Simulation summary

Cr4SiB4 [Immm] by r²SCAN → shear modulus 196 GPa, Young's modulus 474 GPa
Tl2AgBrCl2 [P1, no. 1] by r²SCAN → formation energy -0.9 eV/atom
Ca2TiNbO6 [P21/c] by r²SCAN → formation energy -3.3 eV/atom
Cu4Cd2Zn(02-21) [R-3, no. 148] by r²SCAN → surface energy 1.3 J/m2